First-principles data

## CaSb<sub>2</sub>Te<sub>4</sub> (R-3m)
HSE06+SOC results
S<sub>undoped</sub>(300 K): -293 μV/K
S<sub>undoped</sub>(600 K): -166 μV/K
S<sub>undoped</sub>(900 K): -116 μV/K